Simulation summary

Al₀.₁₂₅In₀.₈₇₅As/GaSb heterostructure, (110) orientation, at the in-plane lattice constant of GaSb
functional: HSE06 + SOC
ΔEc (GaSb relative to Al0.125In0.875As): 0.825 eV
ΔEv (Al0.125In0.875As relative to GaSb): -0.636 eV
computed band gap Eg of Al0.125In0.875As: 0.404 eV
computed band gap Eg of GaSb: 0.593 eV

CaPtF₆(112̄0) (R3̄) on top of SnO₂(101) (P4₂/mnm)
functional: r2SCAN+rVV10 with HSE06 band edges
ΔEv (CaPtF₆ relative to SnO₂): -0.787 eV
ΔEc (CaPtF₆ relative to SnO₂): 1.01 eV

FeCo(110) (Pm3̄m)/ScSb(100) (Fm3̄m)
functional: r2SCAN+rVV10
work of separation: 2.41 J m-2
closest atomic contact across the interface: 2.57 Å
Φ(FeCo) − Φ(ScSb): 0.663 eV

Na(110) (Im3̄m)/BaPdS₂(010) (Cmcm)
functional: r2SCAN+rVV10
closest atomic contact across the interface: 2.69 Å
interface dipole potential step ΔV: -0.195 eV

Fm-3m LaN(100) on F-43m InP(100)
functional: r2SCAN+rVV10
closest atomic contact across the interface: 1.72 Å
interface dipole potential step ΔV: -1.95 eV

MgMoN₂(0001) (P6₃/mmc) on top of RuSb₂(010) (Pnnm)
functional: r2SCAN+rVV10 with HSE06 band edges
ΔEv (MgMoN₂ relative to RuSb₂): 0.704 eV
ΔEc (MgMoN₂ relative to RuSb₂): 1.46 eV

BaI₂(100) (Pnma) on top of KF(100) (Fm3̄m)
functional: r2SCAN+rVV10 with HSE06 band edges
ΔEv (BaI₂ relative to KF): 1.06 eV
ΔEc (BaI₂ relative to KF): -3.44 eV

In2Se3-oct/PtTeS vdW heterojunction
functional: r2SCAN+rVV10 with HSE06 band edges
remark: this method failed a lab check: barrier for holes
ΔEv (PtTeS relative to In₂Se₃-oct): 0.482 eV

Ba₄Cu₂Sc₂O₉ in Fmmm, #69
functional: r2SCAN meta-GGA
largest local moment: 0.23 μ_B
spontaneous magnetization: 0.00 T
magnetic energy difference ΔE = E_other − EFM (lowest-energy other order): -4 meV per magnetic atom

CaTiO₃(010) (Pnma)/BaMg₂As₂(0001) (P3̄m1)
functional: r2SCAN+rVV10
work of separation: 1.45 J m-2
closest atomic contact across the interface: 1.99 Å
interface dipole potential step ΔV: 0.175 eV

CaNb₂O₆(100) (Pbcn)/Ge₂ON₂(110) (Cmc2₁), fit 2
functional: r2SCAN+rVV10
work of separation: 2.18 J m-2
closest atomic contact across the interface: 1.82 Å
interface dipole potential step ΔV: -4.26 eV

Ni(100) (Fm3̄m)/BiVO₄(010) (C2/c)
functional: r2SCAN+rVV10
closest atomic contact across the interface: 1.89 Å
interface dipole potential step ΔV: -0.419 eV